Relaxed structures from a DFT study of the reaction O-Zr(NMe2)3* + H2O → O-Zr(NMe2)2(OH)* + HNMe2 (co-reactant's ligand exchange; following O-H* + Zr(NMe2)4 → O-Zr(NMe2)3* + HNMe2; the grafted Zr is bonded to one O and two OH of the surface) on hydroxylated α-Al2O3(0001), with 15.3 bridging OH per nm²

They can include metastable forms, forms that only their symmetry keeps from distorting, and reference structures, such as a clean host or a free molecule. Many lattices were held, and may come from another functional. Learned potentials proposed many of the starting structures, and made any amorphous part.

A slab (49 Al, 4 C, 33 H, 2 N, 85 O and 1 Zr atoms), relaxed in r2SCAN+rVV10 with the first 35 atoms held:
174
Lattice="12.5758 0 0 -6.2879 10.891 0 0 0 25" pbc="T T F"
Al 0.001 0 6
Al 8.085 1.556 6
Al 3.594 3.112 6
Al -0.897 4.668 6
Al 7.187 6.224 6
Al 2.696 7.78 6
Al -1.796 9.335 6
O 11.002 0.59 6.137
O 1.299 1.069 6.137
O 3.871 1.453 6.137
O 6.511 2.146 6.137
O 9.383 2.625 6.137
O -0.621 3.009 6.137
O 2.019 3.702 6.137
O 4.892 4.181 6.137
O 7.464 4.565 6.137
O -2.472 5.258 6.137
O 0.401 5.737 6.137
O 2.972 6.121 6.137
O 5.612 6.814 6.137
O -4.091 7.293 6.137
O -1.519 7.677 6.137
O 1.121 8.369 6.137
O 3.994 8.848 6.137
O 6.565 9.233 6.137
O -3.37 9.925 6.137
O -0.498 10.404 6.137
O 2.074 10.788 6.137
Al 5.39 1.038 7.002
Al 0.899 2.594 7.002
Al 8.984 4.149 7.002
Al 4.492 5.705 7.002
Al 0.001 7.261 7.002
Al -4.49 8.817 7.002
Al 3.594 10.373 7.002
Al 2.695 0.517 7.279
Al 10.779 2.073 7.28
Al 6.291 3.63 7.277
Al 1.797 5.191 7.277
Al -2.694 6.743 7.278
Al 5.39 8.298 7.279
Al 0.899 9.854 7.279
O 4.272 0.071 8.281
O 6.785 0.56 8.277
O 9.599 0.932 8.278
O -0.215 1.624 8.283
O 2.294 2.117 8.282
O 5.106 2.487 8.279
O 7.872 3.176 8.281
O 10.386 3.666 8.282
O 0.614 4.042 8.282
O 3.379 4.731 8.272
O 5.893 5.223 8.274
O 8.704 5.596 8.278
O -1.115 6.291 8.277
O 1.396 6.784 8.274
O 4.212 7.155 8.27
O 6.975 7.844 8.277
O -3.095 8.34 8.274
O -0.287 8.715 8.274
O 2.479 9.403 8.276
O 4.991 9.893 8.275
O -4.777 10.269 8.279
Al 3.597 3.116 9.135
Al -0.901 4.67 9.15
Al 7.194 6.22 9.15
Al -1.799 9.335 9.15
Al 8.088 1.551 9.153
Al 2.7 7.784 9.158
Al 6.284 10.886 9.151
Al 5.387 1.038 9.608
Al 0.895 2.59 9.603
Al 8.985 4.145 9.612
Al 4.506 5.712 9.593
Al -0.006 7.275 9.603
Al -4.498 8.81 9.609
Al 3.587 10.364 9.613
O 0.206 5.627 10.45
O 2.98 6.343 10.416
O 5.813 6.695 10.448
O 8.356 0.124 10.459
O 11.183 0.471 10.465
O 1.101 0.962 10.47
O 3.851 1.685 10.463
O 6.692 2.035 10.466
O 9.202 2.517 10.47
O -0.6 3.225 10.493
O 2.195 3.613 10.475
O 4.705 4.075 10.458
O 7.467 4.783 10.462
O -2.276 5.133 10.468
O 8.31 7.18 10.461
O -1.527 7.903 10.452
O 1.304 8.261 10.453
O 3.798 8.735 10.461
O 6.555 9.445 10.46
O -3.193 9.813 10.461
O -0.694 10.303 10.46
Al 1.805 5.263 11.305
Al 2.678 0.513 11.375
Al 10.784 2.062 11.397
Al 6.298 3.626 11.392
Al -2.679 6.735 11.385
Al 5.375 8.268 11.402
Al 0.898 9.851 11.384
Al 8.062 1.573 11.724
Al 3.589 3.132 11.686
Al -0.891 4.679 11.725
Al 7.177 6.24 11.714
Al -1.826 9.367 11.718
Al 6.241 10.853 11.718
Al 2.654 7.78 11.756
O 4.223 7.314 12.512
O -0.285 8.886 12.539
O 4.036 0.012 12.612
O 6.927 0.446 12.599
O 9.603 1.104 12.566
O 2.364 2.08 12.584
O 5.098 2.65 12.563
O 7.655 3.096 12.626
O -1.997 3.546 12.617
O 3.233 4.669 12.62
O 6.024 5.115 12.579
H 4.013 5.265 12.578
O 8.719 5.757 12.562
O -1.296 6.204 12.607
O 1.59 6.613 12.597
H -0.546 6.827 12.638
O 6.775 7.753 12.618
O -2.935 8.219 12.608
H 7.531 8.364 12.636
O 2.254 9.319 12.627
O 5.115 9.746 12.596
O -4.769 10.451 12.553
H 4.793 0.623 12.651
O -0.456 1.464 12.655
H 0.397 1.906 12.734
H 1.083 3.418 12.708
H 8.395 3.727 12.656
O 0.694 4.311 12.681
H 3.028 9.908 12.654
H 7.295 0.152 13.437
H -2.537 7.94 13.439
H 9.772 1.328 13.481
H 2.671 1.864 13.472
H 5.252 2.88 13.48
H -1.644 3.286 13.472
H 6.32 4.888 13.465
H 8.881 6.008 13.473
H 4.303 7.199 13.472
H -0.109 9.06 13.464
H 5.42 9.43 13.45
H -4.559 10.58 13.479
Zr 1.847 5.524 14.333
H 1.144 8.35 14.842
H 1.12 1.677 15.03
H -0.058 2.995 15.04
O 3.582 6.363 14.981
H -0.602 8.288 15.247
H 3.501 2.196 15.326
N 1.924 3.635 15.299
C 0.884 2.66 15.487
C 0.406 7.929 15.538
N 0.481 6.488 15.555
H 3.976 3.878 15.678
C 3.179 3.141 15.818
H 3.604 6.846 15.811
H -1.519 6.147 16.151
H -0.373 4.841 16.528
C -0.484 5.926 16.468
H 0.605 8.36 16.535
H 0.69 2.46 16.556
H 3.122 2.908 16.896
H -0.368 6.329 17.488

A slab (49 Al, 4 C, 33 H, 2 N, 85 O and 1 Zr atoms), relaxed in r2SCAN+rVV10 with the first 35 atoms held:
174
Lattice="12.5758 0 0 -6.2879 10.891 0 0 0 25" pbc="T T F"
Al 0.001 0 6
Al 8.085 1.556 6
Al 3.594 3.112 6
Al -0.897 4.668 6
Al 7.187 6.224 6
Al 2.696 7.78 6
Al -1.796 9.335 6
O 11.002 0.59 6.137
O 1.299 1.069 6.137
O 3.871 1.453 6.137
O 6.511 2.146 6.137
O 9.383 2.625 6.137
O -0.621 3.009 6.137
O 2.019 3.702 6.137
O 4.892 4.181 6.137
O 7.464 4.565 6.137
O -2.472 5.258 6.137
O 0.401 5.737 6.137
O 2.972 6.121 6.137
O 5.612 6.814 6.137
O -4.091 7.293 6.137
O -1.519 7.677 6.137
O 1.121 8.369 6.137
O 3.994 8.848 6.137
O 6.565 9.233 6.137
O -3.37 9.925 6.137
O -0.498 10.404 6.137
O 2.074 10.788 6.137
Al 5.39 1.038 7.002
Al 0.899 2.594 7.002
Al 8.984 4.149 7.002
Al 4.492 5.705 7.002
Al 0.001 7.261 7.002
Al -4.49 8.817 7.002
Al 3.594 10.373 7.002
Al 2.695 0.517 7.28
Al 10.779 2.073 7.28
Al 6.291 3.63 7.277
Al 1.797 5.191 7.276
Al -2.694 6.744 7.278
Al 5.391 8.298 7.279
Al 0.899 9.854 7.279
O 4.272 0.07 8.284
O 6.784 0.559 8.278
O 9.599 0.931 8.278
O -0.214 1.622 8.283
O 2.294 2.115 8.28
O 5.105 2.486 8.28
O 7.871 3.175 8.28
O 10.385 3.666 8.279
O 0.614 4.042 8.276
O 3.38 4.733 8.27
O 5.893 5.224 8.273
O 8.704 5.596 8.278
O -1.116 6.292 8.275
O 1.396 6.786 8.273
O 4.213 7.155 8.271
O 6.975 7.845 8.278
O -3.094 8.341 8.276
O -0.286 8.715 8.276
O 2.479 9.403 8.277
O 4.991 9.893 8.276
O -4.776 10.268 8.28
Al 3.594 3.117 9.135
Al -0.899 4.67 9.144
Al 7.195 6.221 9.149
Al 8.086 1.55 9.152
Al 2.7 7.784 9.157
Al -1.799 9.336 9.156
Al 6.287 10.886 9.152
Al 5.382 1.037 9.613
Al 0.898 2.587 9.602
Al 8.984 4.144 9.61
Al 4.505 5.711 9.592
Al -0.006 7.276 9.601
Al -4.493 8.813 9.611
Al 3.587 10.363 9.613
O 0.208 5.629 10.442
O 2.975 6.345 10.416
O 5.814 6.693 10.448
O 8.357 0.122 10.46
O 11.184 0.471 10.465
O 1.102 0.962 10.476
O 3.846 1.681 10.47
O 6.691 2.034 10.466
O 9.202 2.516 10.467
O -0.601 3.222 10.483
O 2.198 3.618 10.454
O 4.706 4.075 10.456
O 7.467 4.782 10.462
O -2.276 5.131 10.464
O 8.31 7.18 10.462
O -1.524 7.906 10.455
O 1.302 8.258 10.461
O 3.798 8.734 10.462
O 6.559 9.445 10.462
O -3.193 9.815 10.471
O -0.691 10.301 10.468
Al 1.803 5.258 11.303
Al 2.677 0.515 11.407
Al 10.784 2.062 11.39
Al 6.294 3.625 11.391
Al -2.677 6.737 11.383
Al 5.38 8.271 11.39
Al 0.9 9.851 11.39
Al 8.063 1.573 11.723
Al 3.581 3.124 11.683
Al -0.892 4.676 11.712
Al 7.181 6.238 11.714
Al -1.823 9.368 11.729
Al 6.242 10.856 11.72
Al 2.647 7.774 11.756
H 4 5.272 12.547
O 4.228 7.298 12.493
O 4.037 0.006 12.621
O 6.932 0.445 12.6
O 9.604 1.105 12.565
O 2.346 2.096 12.58
O 5.095 2.655 12.561
O 7.658 3.096 12.625
O -1.99 3.541 12.616
O 0.692 4.305 12.648
O 3.227 4.671 12.594
O 6.033 5.113 12.591
O 8.724 5.754 12.562
O -1.286 6.207 12.587
O 1.6 6.607 12.628
H -0.538 6.832 12.618
O 6.77 7.75 12.621
O -2.932 8.214 12.61
O -0.28 8.88 12.559
O 2.26 9.316 12.627
O 5.111 9.742 12.59
O -4.777 10.448 12.571
H 4.779 0.633 12.672
O -0.452 1.466 12.664
H 0.407 1.901 12.732
H 1.072 3.406 12.654
H 8.401 3.724 12.653
H 7.522 8.366 12.653
H 3.035 9.906 12.65
H 7.299 0.164 13.442
H -1.604 3.236 13.442
H 6.377 4.843 13.448
H 4.346 7.172 13.439
H -2.538 7.934 13.442
H 5.422 9.439 13.447
H 9.769 1.343 13.478
H 2.514 2.14 13.54
H 5.214 2.888 13.483
H 8.888 6.007 13.471
H -0.084 9.055 13.48
H -4.578 10.656 13.485
Zr 1.871 5.478 14.336
H -1.094 4.766 14.708
O 2.258 3.529 14.923
H 2.703 8.376 15.033
H 4.468 8.319 15.166
N 3.488 6.431 15.257
H 5.585 6.144 15.389
H -1.77 6.155 15.547
C 3.53 7.855 15.528
H 4.584 4.682 15.62
C -0.982 5.38 15.602
N 0.34 5.958 15.677
H 1.891 3.287 15.78
C 4.642 5.757 15.817
H -1.205 4.76 16.488
H 3.482 8.069 16.608
H -0.258 7.624 16.846
H 4.708 5.897 16.909
C 0.452 6.777 16.865
H 1.459 7.184 16.972
H 0.226 6.2 17.778

A slab (49 Al, 4 C, 33 H, 2 N, 85 O and 1 Zr atoms), relaxed in r2SCAN+rVV10 with the first 35 atoms held:
174
Lattice="12.5758 0 0 -6.2879 10.891 0 0 0 25" pbc="T T F"
Al 0.001 0 6
Al 8.085 1.556 6
Al 3.594 3.112 6
Al -0.897 4.668 6
Al 7.187 6.224 6
Al 2.696 7.78 6
Al -1.796 9.335 6
O 11.002 0.59 6.137
O 1.299 1.069 6.137
O 3.871 1.453 6.137
O 6.511 2.146 6.137
O 9.383 2.625 6.137
O -0.621 3.009 6.137
O 2.019 3.702 6.137
O 4.892 4.181 6.137
O 7.464 4.565 6.137
O -2.472 5.258 6.137
O 0.401 5.737 6.137
O 2.972 6.121 6.137
O 5.612 6.814 6.137
O -4.091 7.293 6.137
O -1.519 7.677 6.137
O 1.121 8.369 6.137
O 3.994 8.848 6.137
O 6.565 9.233 6.137
O -3.37 9.925 6.137
O -0.498 10.404 6.137
O 2.074 10.788 6.137
Al 5.39 1.038 7.002
Al 0.899 2.594 7.002
Al 8.984 4.149 7.002
Al 4.492 5.705 7.002
Al 0.001 7.261 7.002
Al -4.49 8.817 7.002
Al 3.594 10.373 7.002
Al 2.694 0.516 7.28
Al 10.779 2.073 7.28
Al 6.291 3.63 7.277
Al 1.797 5.191 7.275
Al -2.694 6.744 7.278
Al 5.391 8.298 7.28
Al 0.899 9.854 7.279
O 4.273 0.07 8.283
O 6.785 0.559 8.278
O 9.599 0.931 8.279
O -0.215 1.621 8.283
O 2.294 2.114 8.279
O 5.105 2.486 8.279
O 7.871 3.175 8.281
O 10.385 3.666 8.279
O 0.613 4.042 8.277
O 3.38 4.733 8.268
O 5.894 5.224 8.274
O 8.704 5.596 8.277
O -1.116 6.292 8.275
O 1.397 6.786 8.274
O 4.213 7.156 8.271
O 6.975 7.845 8.278
O -3.094 8.34 8.276
O -0.286 8.715 8.276
O 2.478 9.403 8.278
O 4.991 9.893 8.278
O -4.776 10.268 8.28
Al 3.594 3.116 9.132
Al -0.901 4.67 9.146
Al 8.087 1.55 9.154
Al 7.196 6.221 9.15
Al 2.7 7.784 9.157
Al -1.8 9.336 9.154
Al 6.286 10.886 9.155
Al 5.384 1.037 9.612
Al 0.896 2.586 9.601
Al 8.986 4.143 9.612
Al 4.507 5.711 9.591
Al -0.008 7.277 9.601
Al -4.495 8.813 9.612
Al 3.588 10.364 9.616
O 2.203 3.615 10.449
O 0.206 5.632 10.441
O 2.976 6.343 10.414
O 8.357 0.121 10.462
O 11.184 0.472 10.47
O 1.102 0.962 10.477
O 3.848 1.679 10.467
O 6.692 2.033 10.467
O 9.202 2.517 10.471
O -0.602 3.222 10.485
O 4.708 4.073 10.454
O 7.468 4.783 10.462
O -2.276 5.132 10.464
O 5.812 6.694 10.451
O 8.309 7.18 10.462
O -1.524 7.906 10.456
O 1.301 8.256 10.464
O 3.798 8.733 10.464
O 6.558 9.445 10.465
O -3.193 9.815 10.469
O -0.691 10.301 10.466
Al 1.802 5.254 11.289
Al 2.677 0.514 11.406
Al 10.785 2.063 11.401
Al 6.297 3.625 11.39
Al -2.678 6.734 11.385
Al 5.378 8.27 11.401
Al 0.899 9.85 11.39
Al 8.063 1.573 11.724
Al 3.588 3.119 11.678
Al -0.888 4.675 11.718
Al 7.179 6.239 11.715
Al -1.825 9.366 11.724
Al 6.243 10.857 11.724
Al 2.65 7.774 11.754
H 4.015 5.267 12.54
O 4.223 7.305 12.506
O 4.038 0.004 12.62
O 6.933 0.444 12.604
O 9.602 1.104 12.569
O 2.352 2.095 12.577
O 5.099 2.651 12.558
O 7.658 3.098 12.625
H 1.087 3.388 12.6
O -1.991 3.545 12.615
O 0.709 4.289 12.621
O 3.239 4.668 12.59
O 6.03 5.113 12.589
O 8.719 5.756 12.565
O -1.293 6.2 12.596
O 1.609 6.601 12.627
H -0.544 6.823 12.638
O 6.772 7.75 12.623
O -2.936 8.215 12.607
O -0.284 8.881 12.563
O 2.256 9.314 12.63
O 5.112 9.743 12.595
O -4.774 10.449 12.572
H 4.781 0.63 12.669
O -0.459 1.46 12.673
H 8.401 3.725 12.653
H 7.525 8.366 12.65
H 3.033 9.902 12.654
H 0.389 1.907 12.771
H 7.318 0.159 13.438
H 6.368 4.85 13.449
H -2.545 7.944 13.443
H 9.774 1.339 13.481
H 2.522 2.13 13.537
H 5.222 2.879 13.481
H -1.635 3.302 13.474
H 8.875 6.025 13.471
H 4.28 7.168 13.462
H -0.12 9.112 13.478
H 5.415 9.434 13.452
H -4.575 10.652 13.487
Zr 1.898 5.452 14.304
O 2.277 3.516 14.93
H -1.747 5.026 15.09
H -1.181 7.403 15.101
H 2.659 8.435 15.08
N 3.48 6.501 15.22
N 0.184 5.818 15.415
H 5.585 6.282 15.389
H 0.498 7.895 15.421
H 4.394 8.409 15.396
H -0.484 3.833 15.485
H 4.64 4.772 15.483
C 3.441 7.893 15.623
C -0.843 4.847 15.701
C -0.271 7.158 15.684
H 2.03 3.3 15.834
C 4.647 5.831 15.762
H -0.518 7.311 16.748
H 3.27 8.012 16.706
H -1.152 4.871 16.76
H 4.682 5.884 16.863

A slab (49 Al, 4 C, 33 H, 2 N, 85 O and 1 Zr atoms), relaxed in r2SCAN+rVV10 with the first 35 atoms held:
174
Lattice="12.5758 0 0 -6.2879 10.891 0 0 0 25" pbc="T T F"
Al 0.001 0 6
Al 8.085 1.556 6
Al 3.594 3.112 6
Al -0.897 4.668 6
Al 7.187 6.224 6
Al 2.696 7.78 6
Al -1.796 9.335 6
O 11.002 0.59 6.137
O 1.299 1.069 6.137
O 3.871 1.453 6.137
O 6.511 2.146 6.137
O 9.383 2.625 6.137
O -0.621 3.009 6.137
O 2.019 3.702 6.137
O 4.892 4.181 6.137
O 7.464 4.565 6.137
O -2.472 5.258 6.137
O 0.401 5.737 6.137
O 2.972 6.121 6.137
O 5.612 6.814 6.137
O -4.091 7.293 6.137
O -1.519 7.677 6.137
O 1.121 8.369 6.137
O 3.994 8.848 6.137
O 6.565 9.233 6.137
O -3.37 9.925 6.137
O -0.498 10.404 6.137
O 2.074 10.788 6.137
Al 5.39 1.038 7.002
Al 0.899 2.594 7.002
Al 8.984 4.149 7.002
Al 4.492 5.705 7.002
Al 0.001 7.261 7.002
Al -4.49 8.817 7.002
Al 3.594 10.373 7.002
Al 2.695 0.521 7.28
Al 10.781 2.075 7.281
Al 6.288 3.631 7.279
Al 1.798 5.185 7.279
Al -2.695 6.741 7.278
Al 5.393 8.299 7.278
Al 0.898 9.855 7.275
O 4.276 0.067 8.278
O 6.789 0.557 8.279
O 9.6 0.931 8.279
O -0.215 1.624 8.282
O 2.296 2.117 8.278
O 5.106 2.487 8.277
O 7.87 3.177 8.28
O 10.382 3.67 8.278
O 0.614 4.046 8.278
O 3.378 4.733 8.275
O 5.89 5.226 8.275
O 8.7 5.598 8.277
O -1.115 6.292 8.281
O 1.394 6.785 8.272
O 4.211 7.155 8.271
O 6.972 7.846 8.279
O -3.092 8.335 8.278
O -0.286 8.711 8.276
O 2.481 9.403 8.271
O 4.994 9.895 8.278
O -4.773 10.266 8.278
Al 2.698 7.78 9.122
Al -1.798 9.335 9.142
Al 0.006 0.003 9.156
Al 8.087 1.555 9.152
Al 3.59 3.114 9.156
Al -0.896 4.668 9.151
Al 7.186 6.22 9.151
Al 5.384 1.045 9.606
Al 0.902 2.6 9.617
Al 8.979 4.145 9.609
Al 4.49 5.699 9.608
Al 0.001 7.258 9.605
Al -4.498 8.815 9.609
Al 3.603 10.371 9.604
O 2.955 6.336 10.431
O 8.373 0.112 10.462
O 11.189 0.474 10.47
O 1.112 0.961 10.463
O 3.866 1.677 10.459
O 6.701 2.028 10.462
O 9.199 2.513 10.466
O -0.621 3.231 10.469
O 2.195 3.601 10.476
O 4.708 4.071 10.458
O 7.463 4.785 10.463
O -2.292 5.14 10.465
O 0.205 5.635 10.469
O 5.801 6.699 10.458
O 8.301 7.185 10.461
O -1.51 7.897 10.479
O 1.302 8.282 10.45
O 3.807 8.739 10.453
O 6.562 9.455 10.465
O -3.184 9.808 10.459
O -0.688 10.29 10.456
Al 0.9 9.868 11.339
Al 2.695 0.519 11.387
Al 10.783 2.064 11.393
Al 6.288 3.623 11.39
Al -2.705 6.732 11.383
Al 5.4 8.292 11.403
Al 1.784 5.223 11.457
Al 2.707 7.739 11.647
Al 12.555 0.013 11.73
Al 8.07 1.571 11.727
Al 3.562 3.145 11.718
Al -0.923 4.664 11.71
Al 7.16 6.237 11.719
Al -1.823 9.345 11.702
H -0.538 6.769 12.527
O 4.237 7.31 12.517
O 6.947 0.418 12.558
H 4.806 0.63 12.618
O 9.608 1.088 12.57
O -0.419 1.539 12.627
O 2.44 1.999 12.595
O 5.105 2.649 12.563
O 7.658 3.086 12.629
O -2.045 3.545 12.613
O 0.606 4.267 12.615
O 3.167 4.658 12.613
O 6.044 5.101 12.605
O 8.706 5.769 12.571
O -1.323 6.202 12.61
O 1.566 6.747 12.629
O 6.779 7.764 12.621
O -2.932 8.219 12.607
H 7.534 8.378 12.641
O 5.131 9.774 12.613
O -4.762 10.43 12.563
O -2.209 10.872 12.611
H 0.342 2.145 12.667
H 8.409 3.704 12.663
H 3.895 5.299 12.675
O -0.279 8.938 12.679
O 2.289 9.253 12.654
H 3.044 9.874 12.728
H -1.631 3.267 13.435
H 6.428 4.827 13.443
H -2.542 7.967 13.449
H 5.49 9.461 13.449
H -0.304 9.587 13.41
H 7.146 0.138 13.466
H 9.745 1.38 13.473
H 2.797 1.746 13.451
H 5.261 2.918 13.47
H 0.751 4.659 13.482
H 8.833 6.062 13.475
H 4.211 7.454 13.473
H -4.589 10.668 13.475
Zr 1.328 7.928 14.308
H -0.763 6.359 14.506
H 2.638 10.791 14.959
O -0.091 6.787 15.057
H 2.531 5.454 15.157
H 4.272 5.713 15.209
N 0.772 9.842 15.172
H 7.598 1.012 15.341
N 3.096 7.482 15.311
C 1.71 10.888 15.533
H 5.326 0.099 15.633
C 3.309 6.074 15.611
H 5.137 7.998 15.558
H -1.181 9.225 15.666
H 3.992 9.354 15.651
C 4.13 8.3 15.904
C -0.478 10.032 15.895
H 1.979 10.856 16.603
H 3.308 5.89 16.697
H 4.141 8.221 17.003
H -0.327 10.034 16.987
